compound, system, functional, remark, core-level Cd 3d binding-energy shift (relative to Cd on Ga's site at charge -1) [eV], initial-state part of the Cd 3d shift (relative to Cd on Ga's site at charge -1) [eV], final-state (screening) part of the Cd 3d shift (relative to Cd on Ga's site at charge -1) [eV]
cubic gallium monophosphide, "complex of a Cd-for-Ga substitution and an O-for-P substitution (Cd_Ga–O_P), charge -2, atom: Cd with 1 O at 2.32 Å, 3 P at 2.57 to 2.72 Å and 1 Ga at 2.79 Å, part of the defect", r²SCAN ΔSCF, "such values missed their lab check, which had only other elements; one k-point can split like atoms by about 0.3 eV", -0.40, -0.51, 0.11